Simulation summary

According to r²SCAN, TiNiCo4 [F-43m, cubic] (constrained to the TiIrCo4 lattice) (remark: doubtful) has a net magnetic moment μ of 1.06 μ_B/atom.
At the r2SCAN-L level, 1T-VS2 [P-3m1, trigonal] (uniaxially strained by +2.4% along [11-20], zero transverse strain) shows a net magnetic moment μ of 0.33 μ_B/atom.
According to rVV10, CrGa2S4 [P-3m1, trigonal] (under biaxial strain of +1.5% in the (0001) plane) has a net magnetic moment μ of 0.50 μ_B/atom.
According to HSE, Rb2MoH4Br2 [I4/mmm, tetragonal] has a net magnetic moment μ of 0.22 μ_B/atom.
At the r2SCAN+rVV10 level, MnNiIrPt [Pmmm] (on the lattice of VNiIrPt) shows a net magnetic moment μ of 1.11 μ_B/atom.
At the r2SCAN+rVV10 level, CrCdAlF6 [P312, trigonal] (constrained to the CrCdInF6 lattice) shows a net magnetic moment μ of 0.33 μ_B/atom.
At the r²SCAN level, GdSiO [C2/m, monoclinic] (-2% uniaxial strain parallel to [11-20]) shows a net magnetic moment μ of 0.00 μ_B/atom.
At the DFT-LDA level, RuBr3 [C2/m, monoclinic] shows a net magnetic moment μ of 0.25 μ_B/atom.
According to MGGAC, CrFeCoPb [F-43m, cubic] (constrained to the CrFeCoGe lattice) has a net magnetic moment μ of 0.78 μ_B/atom.
According to OFR2, L12 MnZn3 [Pm-3m, cubic] (remark: not the ground state) has a net magnetic moment μ of 0.70 μ_B/atom.
According to GGA-PBEsol, Co3Zn [P4/mmm, tetragonal] has a net magnetic moment μ of 1.09 μ_B/atom.
According to r2SCAN+rVV10, HfZrCrN3 [C2, monoclinic] has a net magnetic moment μ of 0.43 μ_B/atom.
At the DFT-LDA level, FeAl [Imma, orthorhombic] shows a net magnetic moment μ of 0.99 μ_B/atom.
At the SCAN level, L10 CrPt shows a net magnetic moment μ of 0.00 μ_B/atom.
At the GGA-PBEsol level, MnGa [Cmcm, orthorhombic] shows a net magnetic moment μ of 1.23 μ_B/atom.
According to GGA-PBEsol, Cu2TiSnO6 [Pmm2, orthorhombic] (remark: not the ground state) has a net magnetic moment μ of 0.20 μ_B/atom.
According to GGA-PBEsol, RbNiSbF6 [P3, trigonal] has a net magnetic moment μ of 0.22 μ_B/atom.
At the GGA-PBEsol level, layered LiCrO2 shows a net magnetic moment μ of 0.75 μ_B/atom.
At the HSE level, BaEu4Cd [P4/mmm, tetragonal] (remark: doubtful: it relaxed to a cell whose proportions differ from the given one's by over 8%) shows a net magnetic moment μ of 5.11 μ_B/atom.
At the TM level, Ba2MnZn2As2O2 [I4/mmm] (+0.5% biaxial strain in the (001) plane) shows a net magnetic moment μ of 0.54 μ_B/atom.
According to DFT-LDA, Co6CuRuAl4 [I4mm, tetragonal] has a net magnetic moment μ of 0.53 μ_B/atom.
At the DFT-LDA level, B2 NiMn [Pm-3m] shows a net magnetic moment μ of 2.08 μ_B/atom.
At the GGA-PBEsol level, Ba2IrZnO6 [Fm-3m, cubic] (under an applied pressure of 6 GPa) (remark: not the ground state) shows a net magnetic moment μ of 0.26 μ_B/atom.
At the TASK level, GdInO3 [R-3c] shows a net magnetic moment μ of 1.40 μ_B/atom.
At the TPSS level, SrFe2O6 [P-31m, trigonal] (constrained to the SrRu2O6 lattice) shows a net magnetic moment μ of 0.67 μ_B/atom.
At the GGA-PBEsol level, SmIrPt [Imma, orthorhombic] shows a net magnetic moment μ of 1.85 μ_B/atom.
At the HSE level, MnGeN2 [P63/mmc] shows a net magnetic moment μ of 0.75 μ_B/atom.
At the HSE level, CaRuO4 [I4_1/a, tetragonal] (under biaxial strain of +0.5% in the (001) plane) shows a net magnetic moment μ of 0.00 μ_B/atom.
At the vdW-DF level, Ca2FeN2 [C2/m, monoclinic] (remark: not the ground state) shows a net magnetic moment μ of 0.40 μ_B/atom.
At the GGA-PBEsol level, Mn2CoAl [F-43m, cubic] (under biaxial strain of +3% in the (110) plane) (remark: doubtful) shows a net magnetic moment μ of 0.50 μ_B/atom. Experimentally, unstrained Mn2CoAl (inverse Heusler, F-43m) has a saturation moment per atom of 0.5 μB.
According to PBEsol+U, GdTeF [P4/nmm] has a net magnetic moment μ of 2.33 μ_B/atom.
At the GAM level, BaRuAsO6 [P312, trigonal] (remark: not the ground state) shows a net magnetic moment μ of 0.33 μ_B/atom.